Simulation summary

With BEEF-vdW, we obtain for an Al substitutional on Cr in L12 CrPt$_3$ (1 in 8) a DOS near E$_F$ (about ±0.4 eV) of 1.113 states/eV per atom, a spin polarization ratio near the Fermi energy of 52.35 %, a total spin moment m$_s$ of the cell of 19 μ_B and a highest spin magnetic moment among all atomic sites of 2.845 μ_B.

With optB88-vdW, we obtain for neutral interstitial H in HfSnS$_2$Te$_2$ (P$\bar{3}$m1) (24-atom cell) a DOS near E$_F$ (about ±0.4 eV) of 0.284 states/eV per atom.

With HSE06 hybrid DFT, we obtain for a neutral Cu-on-Zr antisite in Zr$_4$NiCu (P4/mcc) (24-atom cell) a DOS near E$_F$ (about ±0.4 eV) of 0.805 states/eV per atom.

With DFT (PBEsol), we obtain for a Sn substitutional on Al (site 2 of 3) in MoAl$_5$ (P6$_3$22) (1 in 30) a DOS near E$_F$ (about ±0.4 eV) of 0.204 states/eV per atom.

Calculations on the neutral Ir vacancy in Ru$_2$IrCuAl$_4$ (P4/mmm) (32-atom cell) with HSE06 hybrid DFT yield a DOS near E$_F$ (about ±0.4 eV) of 0.197 states/eV per atom.

Calculations on the neutral Al vacancy in TiAlV$_2$C$_4$ (P$\bar{1}$) (32-atom cell) with mTASK yield a DOS near E$_F$ (about ±0.4 eV) of 0.235 states/eV per atom.

With HISS+SOC, we obtain for BaNi$_2$P$_4$ (I4/mmm) (remark: doubtful) a DOS near E$_F$ (about ±0.4 eV) of 0.237 states/eV per atom.

With OFR2, we obtain for HfRuSi (Pnma) a DOS near E$_F$ (about ±0.4 eV) of 0.413 states/eV per atom.

With DFT-LDA, we obtain for Hf$_4$Zr$_4$CN (C2/m) a DOS near E$_F$ (about ±0.4 eV) of 0.849 states/eV per atom.

With DFT (PBEsol), we obtain for a Fe substitutional on Ni (next to 4 Mn and 8 Ni) in MnNi$_6$Ga (P4/mmm) (1 in 24) a DOS near E$_F$ (about ±0.4 eV) of 1.084 states/eV per atom, a spin polarization ratio near the Fermi energy of 4.88 %, a total spin moment m$_s$ of the cell of 21.27 μ_B and a highest spin magnetic moment among all atomic sites of 2.907 μ_B.

Calculations on FeOsAl$_4$ (Pmc2$_1$) with PBEsol+SOC yield a DOS near E$_F$ (about ±0.4 eV) of 0.468 states/eV per atom, a highest spin magnetic moment among all atomic sites of 0.370 μ_B and a largest absolute orbital contribution to an atom's magnetic moment of 0.010 μ_B.

With AM05, we obtain for LaRhAgGa$_2$ (Cmme) a DOS near E$_F$ (about ±0.4 eV) of 0.553 states/eV per atom.